Simulation summary

crystal	symmetry	theory	remark	result
Ba₂MgAu	P4/mmm	PBEsol	-	elastic constant C13 18.73 GPa; elastic constant C33 31.35 GPa; elastic constant C44 16.01 GPa; Drude plasma energy (mean over directions) 4.167 eV; Drude plasma energy (in the basal plane) 4.339 eV; Drude plasma energy (along c) 3.798 eV
Ag₄TiTe₄	I-42m	PBEsol	-	elastic constant C13 40.77 GPa; elastic constant C33 65.79 GPa; elastic constant C44 15.25 GPa; Poisson's ratio (Hill average) 0.357; longitudinal speed of sound in a polycrystal 3.237 km/s; transverse speed of sound in a polycrystal 1.526 km/s
MgTaN₂	R-3m	PBEsol	-	elastic constant C13 105.5 GPa; elastic constant C33 429.1 GPa; elastic constant C44 133.5 GPa; Poisson's ratio (Hill average) 0.218; longitudinal speed of sound in a polycrystal 6.876 km/s; transverse speed of sound in a polycrystal 4.128 km/s
Zr₂SSe₃	P-3m1	rVV10	-	elastic constant C13 11.26 GPa; elastic constant C33 43.11 GPa; elastic constant C44 10.68 GPa; Poisson's ratio (Hill average) 0.238
ZrCdGa₂	P4/mmm	HSE06	-	elastic constant C13 60.54 GPa; elastic constant C33 189.2 GPa; elastic constant C44 47.90 GPa; Poisson's ratio (Hill average) 0.265; longitudinal speed of sound in a polycrystal 4.731 km/s; transverse speed of sound in a polycrystal 2.675 km/s
tantalum trialuminide (TaAl₃)	P4/mmm	r²SCAN	-	elastic constant C13 46.40 GPa; elastic constant C33 223.9 GPa; elastic constant C44 42.84 GPa; Poisson's ratio (Hill average) 0.319; longitudinal speed of sound in a polycrystal 5.290 km/s; transverse speed of sound in a polycrystal 2.729 km/s
GaAlPSb	P-4m2	r²SCAN	-	elastic constant C13 48.69 GPa; elastic constant C33 110.5 GPa; elastic constant C44 51.95 GPa; Poisson's ratio (Hill average) 0.246; Vickers hardness (empirical estimate) 6.341 GPa; longitudinal speed of sound in a polycrystal 5.433 km/s
NiLi3	P4/mmm	HSE06	doubtful: it relaxed to a cell whose proportions differ from the given one's by over 8%	elastic constant C13 25.26 GPa; elastic constant C33 29.06 GPa; elastic constant C44 13.60 GPa; Poisson's ratio (Hill average) 0.348; longitudinal speed of sound in a polycrystal 4.163 km/s; transverse speed of sound in a polycrystal 2.009 km/s
Al2AsP	R3m	PBEsol	-	elastic constant C13 42.17 GPa; elastic constant C33 153.3 GPa; elastic constant C44 37.36 GPa; Poisson's ratio (Hill average) 0.272; Vickers hardness (empirical estimate) 6.422 GPa; longitudinal speed of sound in a polycrystal 6.654 km/s
YScIn₂N₄	R3m	PBEsol	-	elastic constant C13 96.61 GPa; elastic constant C33 342.7 GPa; elastic constant C44 93.81 GPa; Poisson's ratio (Hill average) 0.254; longitudinal speed of sound in a polycrystal 6.872 km/s; transverse speed of sound in a polycrystal 3.945 km/s
MgHgC₄N₄S₄	I-4	PBEsol	-	elastic constant C13 3.37 GPa; elastic constant C33 2.75 GPa; elastic constant C44 3.75 GPa; Poisson's ratio (Hill average) 0.234; longitudinal speed of sound in a polycrystal 1.839 km/s; transverse speed of sound in a polycrystal 1.084 km/s
Sn2SiGeO8	I-4m2	LDA	-	elastic constant C13 141.6 GPa; elastic constant C33 437.9 GPa; elastic constant C44 76.47 GPa; Poisson's ratio (Hill average) 0.329; longitudinal speed of sound in a polycrystal 7.244 km/s; transverse speed of sound in a polycrystal 3.658 km/s
MgY2SnN4	I-42m	HSE12s	-	elastic constant C13 110.4 GPa; elastic constant C33 141.2 GPa; elastic constant C44 57.65 GPa; Poisson's ratio (Hill average) 0.353; longitudinal speed of sound in a polycrystal 6.000 km/s; transverse speed of sound in a polycrystal 2.860 km/s
SrGaTlS₄	P4/nbm	HSE06	-	elastic constant C13 13.62 GPa; elastic constant C33 110.2 GPa; elastic constant C44 13.65 GPa; Poisson's ratio (Hill average) 0.267; longitudinal speed of sound in a polycrystal 3.499 km/s; transverse speed of sound in a polycrystal 1.973 km/s
La₂SbAs	R-3m	PBEsol	-	elastic constant C13 49.17 GPa; elastic constant C33 94.77 GPa; elastic constant C44 53.74 GPa; Poisson's ratio (Hill average) 0.265; longitudinal speed of sound in a polycrystal 4.178 km/s; transverse speed of sound in a polycrystal 2.364 km/s
LiZn₂GaS₄	I-42m	HSE06	-	elastic constant C13 50.62 GPa; elastic constant C33 86.82 GPa; elastic constant C44 42.40 GPa; Poisson's ratio (Hill average) 0.291; longitudinal speed of sound in a polycrystal 5.370 km/s; transverse speed of sound in a polycrystal 2.915 km/s